| Crystal | Space group | System | Functional | Remark | Result |
|---|---|---|---|---|---|
| Bi₄U₃Y | Pm3̄m | - | DFT (PBEsol) | - | average volume per atom 30.4 Å^3/atom |
| V₄ZrHf | F4̄3m | neutral point defect Vac_V, cell size N_atoms = 24 | optB88-vdW | - | electronic DOS in a window of about ±0.4 eV centered on the Fermi energy 1.667 states/eV per atom |
| CuAl2-type CuIn₂ | - | - | DFT (PBEsol) | - | optical reflectivity at a wavelength of 589 nm 82.81 %; n at 589 nm 1.808; optical extinction coefficient at a wavelength of 589 nm 5.847; n at 193 nm 0.410; optical extinction coefficient at a wavelength of 193 nm 1.945 |
| Ga₂ZnMgBa | I4̄m2 | - | DFT (r2SCAN) | - | electronic DOS in a window of about ±0.4 eV centered on the Fermi energy 0.448 states/eV per atom |
| CrAg3S4 | I-42m | neutral Ag vacancy (site 1 of 2), 32-atom cell | PBEsol+DMFT | - | maximum long-time d-shell magnetic moment in the paramagnetic phase 1.160 μB; maximum instantaneous local moment of a d shell 2.201 μB |
| La2Ag2Sn3 | P21/m | neutral La vacancy (12-fold site), 28-atom cell, from the pure elements | DFT-LDA | doubtful: it includes the strain energy of another functional's geometry | E_form 3.74 eV |
| CaCuAs | P31m | - | DFT (r2SCAN) | - | cell parameter a 6.824 Å; c 4.195 Å |
| Cs2GeCl5Br | I4mm | (100) surface, 14.7 Å film | MACE-MPA-0 (machine-learned potential) | - | surface energy 0.10 J m-2 |